When LiBe2BS4 (space group I-4) is calculated with r2SCAN meta-GGA, the formation energy per atom is -0.99 eV/atom.

We ran r2SCAN meta-GGA on Cu3In7Sn2S16 (space group Pmm2) and found that its formation energy per atom is -0.66 eV/atom.